Calculated properties

C54 TiSi$_{2}$ (011) twin boundary with Zn substituting for Si, solute loading 0.88 atoms nm⁻², a the shortest axis, c the longest | RPBE (remark: not checked against measurements) | E$_{seg}$ at the most stable site vs. the same site type in bulk TiSi$_{2}$ (negative if bound) -0.16 eV